compound & symmetry & system & method & remark & result \\
\hline
diamond cubic silicon & Fd$\bar{3}$m & Ga–Au defect pair (Ga$_\text{Si}$–Au$_\text{Si}$), charge -2 & r2SCAN & such values missed their lab check; one k-point can split like atoms by about 0.3 eV; the frozen core may make Si's shifts 10 to 20% too large & mean initial-state Si 2p binding energy shift of 3 atoms at 2.9 Å from the defect centre, relative to the pristine crystal -1.08 eV; mean initial-state Si 2p binding energy shift of 2 atoms at 3.0 Å from the defect centre, relative to the pristine crystal -0.76 eV; initial-state Si 2p core-level shift ΔE$_{B}$ with respect to the perfect crystal for the atom at 3.1 Å from the defect centre -0.81 eV; mean initial-state Si 2p binding energy shift of 2 atoms at 4.0 Å from the defect centre, relative to the pristine crystal -0.70 eV; mean initial-state Si 2p binding energy shift of 2 atoms at 4.1 Å from the defect centre, relative to the pristine crystal -0.55 eV; mean initial-state Si 2p binding energy shift of 3 atoms at 4.7 Å from the defect centre, relative to the pristine crystal -0.51 eV \\
amorphous In-Ga-O with In:Ga = 3:1 & - & O atom (bonded to 3 In at 2.07 to 2.14 Å) (the higher in coupling of 2 such), defect-free, quenched sample 5 & r2SCAN & such values missed their lab check; a learned potential made the glass & ¹⁷O quadrupolar coupling constant C_Q 6.17 MHz; EFG asymmetry parameter η 0.66 \\
wurtzite aluminum nitride & P6$_{3}$mc & Ni substitutional on Al (Ni$_\text{Al}$), charge -1, 2 unpaired electrons, no free-carrier scattering, averaged over directions & PBEsol (partly with r2SCAN force constants) + T-matrix and Boltzmann transport & the same calculation in r2SCAN missed its lab check on dopants that give free carriers; the defect's scattering is probably a little low; leaves out scattering by the defect's spin or reorientation; from a small supercell, whose images affect the defect strongly; sensitive to a small gap between the defect's levels & 300 K lattice thermal conductivity at a defect density of 1E17 cm-3 311 W m⁻¹ K⁻¹; phonon thermal conductivity at 300 K and a defect density of 1 × 10¹⁸ cm⁻³ 300 W m⁻¹ K⁻¹; κ$_{L}$ at 300 K with 1 × 10¹⁹ defects/cm³ 242 W m⁻¹ K⁻¹; lattice contribution to the thermal conductivity at 300 K with 1 × 10²⁰ defects per cm³ 121 W m⁻¹ K⁻¹; 300 K lattice thermal conductivity at a defect density of 1E21 cm-3 38.4 W m⁻¹ K⁻¹ \\
amorphous In-Zn-O with In:Zn = 5:1 & - & O atom (bonded to 4 In; 2.88 Å from the defect) at interstitial H (charge -1; as H on metal; nearest metals In at 1.7 Å, In at 1.8 Å, In at 2.7 Å, Zn at 3.4 Å and Zn at 3.6 Å) & r2SCAN & such values missed their lab check; a learned potential made the glass; usually not the lowest form at this charge & ¹⁷O quadrupolar coupling constant C_Q 1.93 MHz; EFG asymmetry parameter η 0.23 \\
the reaction SiF3N(CH3)2* → N(CH3)2* + SiF3* on Si-terminated HfSi(210) (axes b < c < a) & - & - & RPBE//rev-vdW-DF2 & DFT didn't follow the whole path; the reactant is unbound in this method, so this means little & E$_{a}$ from the adsorbed reactant 0.61 eV \\
(100) surface of Si$_{0.5}$Ge$_{0.5}$ whose dimers each carry OH on silicon and H on germanium, on alternate sides of the row & - & etch step (*Ge)2(*GeH)Si(OH) + HF(g) → (*Ge)2SiF(OH) + *GeH2 (HF breaking the Si-Ge dimer bond), at the Si that starts bonded to O at 1.66, Ge at 2.39, Ge at 2.39 and Ge at 2.46 Å, whose 2.46 Å bond breaks, 1.22 nm² cell & transition-state theory on RPBE//r2SCAN+rVV10 & r2SCAN+rVV10 missed its lab check on barriers; one random arrangement of the alloy & log10 of the reaction rate per free site in s⁻¹ from the gas phase at 1 Torr and 25 °C -18.1; log10 of the reaction rate per free site in s⁻¹ from the gas phase at 1 Torr and 250 °C -9.1; log10 of the reaction rate per free site in s⁻¹ from the gas phase at 1 Torr and 600 °C -4.2; log₁₀ of the surface reaction rate constant k (s⁻¹) from the adsorbed state at 25 °C -12.7; log₁₀ of the surface reaction rate constant k (s⁻¹) from the adsorbed state at 250 °C -1.5; log₁₀ of the surface reaction rate constant k (s⁻¹) from the adsorbed state at 600 °C 4.5 \\
antipolar orthorhombic (Pbca) ZrO2 with Mg on 6.25% of the cation sites and compensating vacancies on 3.12% of the O sites & - & clamped to the polar phase's (001) plane at -2% biaxial strain, in its own lowest orientation, one quasi-random Zr30Mg2O62 cell & r2SCAN+rVV10 & not checked against measurements & total energy referenced to the monoclinic film -13.0 meV per formula unit \\
GaAl7N8 & Cm & interstitial Au, an ordered alloy & DD-RSH-CAM & a lower state may be missing; not converged with the cell's size; spin-orbit coupling matters here, and is left out; less sure for a partly filled d or f shell; this method missed its lab check & ε(+/-) − E$_{v}$ 4.98 eV; E$_{c}$ − ε(+/-) 1.01 eV \\